[r2SCAN+rVV10] clean platinum (111) surface, tricarbonyl(trimethylenemethane)ruthenium adsorbed on a full inhibitor layer of pyridine (bound by pyridine → C5H4N* + ½ H2; 4.2 per nm²), less one molecule per cell,, 1.67 nm² periodic slab model (remark: it binds more strongly between the inhibitors): shortest distance from the molecule's C to an inhibitor's H = 2.70 Å, height of the precursor's Ru above the undisturbed layer's top heavy atom = 1.9 Å, net Bader charge of the adsorbed molecule = -0.03 e
[r2SCAN+rVV10] clean ruthenium (0001) surface, reaction Ir(MeCp)(chd) → Ir(MeCp)* + chd* (Ir(MeCp)(chd) = (1,3-cyclohexadiene)(methylcyclopentadienyl)iridium), 1.01 nm² periodic slab model (remark: this method missed its lab check on barriers; crowded by its periodic images; the adsorbed molecule has a nearly broken bond; the saddle covers only part of the step): activation barrier (from the adsorbed state) = 1.55 eV
[transition-state theory on HSE06-D3(BJ)//r2SCAN+rVV10] Cl/NH-terminated β-Si₃N₄(0001) (6.0 Cl nm⁻², 6.0 NH nm⁻²), reaction MoCl5 → MoCl4(Cl)* + Cl* (in which the surface's Si-Cl bond parts, with what it took from the surface in brackets), 1.50 nm² supercell, gas pressure 10 Pa (remark: r2SCAN+rVV10 missed its lab check on sticking probabilities): Arrhenius activation energy of the reaction from the adsorbed state (250 °C) = 1.84 eV, log10 of the rate constant of the reaction from the adsorbed state in s⁻¹ (250 °C) = -6.0, log10 of the reverse rate constant in s⁻¹ (250 °C) = -5.7, log10 of the reaction probability per collision (250 °C) = -18.6
[HSE06-D3(BJ)//r2SCAN+rVV10] hydroxylated monoclinic ZrO2(-111), with 4.5 bridging OH per nm², carrying the product of O-H* + Mo(MeCp)(CO)2(NO) → O-Mo(CO)2(NO)* + MeCpH, reaction Mo(CO)2(NO)* + H2 → Mo(CO)(NO)(H2)* + CO (with further changes of bonds, with the co-reactant's H-H bond parted), 1.33 nm² cell (remark: not checked against measurements; other bonds change too; the reference surface relaxed to a lower form): reaction energy (from the separated reactants to the separated products) = 0.97 eV, desorption energy of the gaseous product = 0.24 eV
[transition-state theory on rev-vdW-DF2//r2SCAN+rVV10] clean tungsten (110) surface, reaction MoF6 → MoF5* + F* at a full inhibitor layer of (dimethylamino)trimethylsilane (bound by SiMe3(NMe2) → SiC5H14N* + ½ H2; 2.0 per nm²), 1.48 nm² supercell, gas pressure 10 Pa (remark: not checked against measurements; an unconfirmed saddle; the inhibitors move aside, over an unknown barrier; with estimated vibrations): log10 of the reverse rate constant in s⁻¹ (400 °C) = 6.7, log10 of the reaction probability per collision (400 °C) = 0.0
[r2SCAN+rVV10] clean copper (111) surface, reaction C12H28NSi* + H2O → SiMe2(nOct)(NMe2) + OH* at a full inhibitor layer of (dimethylamino)dimethyl(octyl)silane (bound by SiMe2(nOct)(NMe2) → SiC12H28N* + ½ H2; 1.3 per nm²), 1.48 nm² periodic slab model (remark: crowded by its periodic images): zero-point correction to the transition-state energy (relative to the separated reactants) = -0.05 eV
[transition-state theory on rev-vdW-DF2//r2SCAN+rVV10] bare TiN(100) slab, reaction Ru(tmm)(CO)3 → Ru(tmm)(CO)2* + CO* (Ru(tmm)(CO)3 = tricarbonyl(trimethylenemethane)ruthenium) at a full inhibitor layer of octylphosphonic acid (bound by OctPO3H2 → PC8H18O3* + ½ H2; 5.0 per nm²), less one molecule per cell,, 1.78 nm² supercell, gas pressure 10 Pa (remark: not checked against measurements; from a constrained structure, not a true saddle; its electronic state is in doubt; the final products' energy is unknown; with estimated vibrations): log10 of the net rate per site in s⁻¹, ignoring competing reactions (150 °C) = -41.5, log10 of the net rate per site in s⁻¹, ignoring competing reactions (250 °C) = -34.0, log10 of the net rate per site in s⁻¹, ignoring competing reactions (350 °C) = -28.9
[transition-state theory on r2SCAN+rVV10] hydroxylated wz-ZnO(0001) slab with a bridging OH surface density of 5.6 nm⁻², reaction Hf(NMe2)4 → Hf(NMe2)3* + NMe2* (Hf(NMe2)4 = tetrakis(dimethylamido)hafnium) at a full inhibitor layer of (dimethylamino)trimethylsilane (bound by SiMe3(NMe2) + H* → SiC3H9* + C2H7N; 2.8 per nm²), 1.44 nm² supercell, gas pressure 10 Pa (remark: not checked against measurements; an unconfirmed saddle; in the adsorbed product the ligand only bridges to the surface; the polar slab has an unscreened field; the product can fall back, so it assumes a further step that takes 1 s; with estimated vibrations): log10 of the net rate per site in s⁻¹, ignoring competing reactions (150 °C) = -29.1, log10 of the net rate per site in s⁻¹, ignoring competing reactions (250 °C) = -27.0, log10 of the net rate per site in s⁻¹, ignoring competing reactions (350 °C) = -26.0
[transition-state theory on rev-vdW-DF2//r2SCAN+rVV10] amorphous Al₂O₃ film surface with an areal OH density of 7.2/nm², bis(acetylacetonato)dioxomolybdenum adsorbed on a full inhibitor layer of (dimethylamino)trimethylsilane (bound by SiMe3(NMe2) + H* → SiC3H9* + C2H7N; 2.7 per nm²), less one molecule per cell,, 1.11 nm² supercell, gas pressure 10 Pa (remark: not checked against measurements; crowded by its periodic images; one patch of a glass that a learned potential made; the slab has a lower form; with estimated vibrations): log10 of the equilibrium fractional coverage by the intact molecule, ignoring reactions (250 °C) = -4.4
[transition-state theory on rev-vdW-DF2//r2SCAN+rVV10] amorphous MoO3 with 4.1 OH per nm² (a model of molybdenum's native oxide), carrying the product of Ru(dmbd)(CO)3 → Ru(dmbd)(CO)2* + CO, reaction Ru(dmbd)(CO)2* + H2 → Ru(dmbd)(CO)(H2)* + CO, 1.46 nm² supercell, gas pressure 10 Pa (remark: not checked against measurements; from a constrained structure, not a true saddle; its electronic state is in doubt; one patch of a glass that a learned potential made; the precursor's own reaction is doubtful; with estimated vibrations): log10 of the net rate per site in s⁻¹, ignoring competing reactions (150 °C) = -13.6, log10 of the net rate per site in s⁻¹, ignoring competing reactions (250 °C) = -10.3, log10 of the net rate per site in s⁻¹, ignoring competing reactions (350 °C) = -8.0, log10 of the net rate per site in s⁻¹, ignoring competing reactions (450 °C) = -6.3
[transition-state theory on r2SCAN+rVV10] clean cobalt (0001) surface, reaction [C6H5N]H* + CoCp(CO)2 → [C6H5N]Co(CO)2* + CpH (CoCp(CO)2 = dicarbonyl(cyclopentadienyl)cobalt) at a full inhibitor layer of aniline (bound by aniline → C6H6N* + ½ H2; 2.0 per nm²), 1.47 nm² supercell, gas pressure 10 Pa (remark: not checked against measurements; with estimated vibrations): log10 of the prefactor of the reaction from the adsorbed state in s⁻¹ (250 °C) = 11.6, log10 of the rate constant of the reaction from the adsorbed state in s⁻¹ (250 °C) = 3.3
[transition-state theory on ωB97M-V//r2SCAN+rVV10] amorphous HfO₂ film surface with an areal OH density of 6.7/nm², SiCl4 adsorbed, 1.19 nm² supercell, gas pressure 10 Pa (remark: not checked against measurements; one patch of a glass that a learned potential made): log10 of the equilibrium fractional coverage by the intact molecule, ignoring reactions (250 °C) = -0.5